Computed values

Ca2PdAg (P2_1/m) / r2SCAN / R(450 nm) 49 % / R(550 nm) 62 % / R(633 nm) 66 % / R(650 nm) 67 %
Sc2Ni (Fd-3m) / r2SCAN / R(450 nm) 54 % / R(550 nm) 53 % / R(633 nm) 50 % / R(650 nm) 50 %